DFT results

trigonal Ga2Mg2S3Se2 in P-3m1 / r2SCAN+rVV10 / calculated direct band gap 2.00 eV